First-principles data

formula & system & method & minimum Ga-Br distance [Å] & r(Ga-O) [Å] \\
\hline
gaseous GaBr3(thf)⁻ & doublet, in loosely held pieces, anion of: tribromo(tetrahydrofuran)gallium & ωB97X-D3(BJ) & 2.393 & 5.172 \\